Computed values

Heusler Co2FeGe [Fm-3m] was studied in DFT-PBE, where its mean atomic volume equals 11.8 Å3/atom.